monoclinic CuAu2TiSe4 (P2/m) / r2SCAN+rVV10 / magnetization M 0.00 Bohr magnetons per atom
rhombohedral NaMgScTe3 (R3m) / r2SCAN+rVV10 / magnetization M 0.00 Bohr magnetons per atom
hexagonal CaNi3Se4 (P-6m2) / r2SCAN / magnetization M 0.00 Bohr magnetons per atom
orthorhombic LiCoMnO4 (Imma) / r2SCAN+U / magnetization M 0.00 Bohr magnetons per atom
hexagonal Nb4Mn2Ge (P6/mmm) / r2SCAN / magnetization M 0.00 Bohr magnetons per atom
Ta5N3 (P63/mmc) / r2SCAN / magnetization M 0.00 Bohr magnetons per atom
triclinic LaMn3AlN4 (P-1) / r2SCAN / magnetization M 0.00 Bohr magnetons per atom
Bi2SO5 (P2/c) / r2SCAN+rVV10 / magnetization M 0.00 Bohr magnetons per atom
BiOF (P4122) / r2SCAN / magnetization M 0.00 Bohr magnetons per atom
triclinic TaSiO4 (P-1) / r2SCAN / magnetization M 0.00 Bohr magnetons per atom
tetragonal lithium iron arsenide (P4/nmm) / PBEsol / magnetization M 0.00 Bohr magnetons per atom
Mg2Cr5C3 (P21/m) / r2SCAN / magnetization M 0.00 Bohr magnetons per atom
monoclinic LaAg3SnO5 (P2_1) / r2SCAN+rVV10 / magnetization M 0.00 Bohr magnetons per atom
monoclinic Ti2SnO5 (P2_1/c) / r2SCAN+rVV10 / magnetization M 0.00 Bohr magnetons per atom
orthorhombic Pd4Te (Fdd2) / r2SCAN / magnetization M 0.00 Bohr magnetons per atom
orthorhombic Sm4EuNi3C (Cmcm) / r2SCAN (remark: 4f moments left out; the magnetic order is undecided) / magnetization M 0.85 Bohr magnetons per atom
monoclinic ScSb3Te6 (C2/m) / r2SCAN+rVV10 / magnetization M 0.00 Bohr magnetons per atom
La2PtGe (P21/m) / r2SCAN / magnetization M 0.00 Bohr magnetons per atom
monoclinic Ni2ZrS4 (P2/m) / r2SCAN+rVV10 / magnetization M 0.00 Bohr magnetons per atom
trigonal TiWSn2 (P3m1) / r2SCAN / magnetization M 0.00 Bohr magnetons per atom
BiSnGeO5 (P4/mmm) / r2SCAN+rVV10 / magnetization M 0.00 Bohr magnetons per atom
rhombohedral Mg4Sc5Ti3S16 (R-3m) / r2SCAN (remark: the magnetic order is undecided) / magnetization M 0.11 Bohr magnetons per atom
CoPdBe (I4mm) / r2SCAN / magnetization M 0.56 Bohr magnetons per atom
Bi2RuO6 (P-1) / r2SCAN / magnetization M 0.00 Bohr magnetons per atom
TaOsIr (I41/amd) / r2SCAN / magnetization M 0.00 Bohr magnetons per atom
orthorhombic FePdF4 (Cmmm) / r2SCAN+U / magnetization M 0.33 Bohr magnetons per atom
InSe (P42/m) / r2SCAN+rVV10 / magnetization M 0.00 Bohr magnetons per atom
hexagonal La2ScN3 (P6_3/mmc) / r2SCAN / magnetization M 0.00 Bohr magnetons per atom
orthorhombic Ti4NbAl (Cmmm) / r2SCAN / magnetization M 0.00 Bohr magnetons per atom
orthorhombic elemental sulfur (P2_12_12) / rev-vdW-DF2 / magnetization M 0.00 Bohr magnetons per atom
orthorhombic In2SnO4 (P2_12_12_1) / r2SCAN+rVV10 / magnetization M 0.00 Bohr magnetons per atom
orthorhombic Ca4AuSb3 (Fdd2) / r2SCAN / magnetization M 0.00 Bohr magnetons per atom